According to HSE, C on Si's site near the interface of nitrided SiO2 on the polar faces of 4H-SiC (defect 1.9 Å deep in amorphous SiO2 from interface no. 2, nitridated SiO2 on the C face of (000-1) 4H-SiC, at a site bound to 4 O) (remark: one site in one model; includes a wider rearrangement of the stack; its rebonding leaves an atom further out short of a bond; involves a charge that breaks a bond of the interface's own; not converged with the cell's size; this method missed its lab check) has an ε_vert(-1 → -2) − E_VBM of 4H-SiC of 2.80 eV, a reorganization energy in the final charge state, q = -1 → -2 of 0.58 eV and a mass-weighted displacement ΔQ between charge states -1 and -2 of 1.4 amu^½ Å.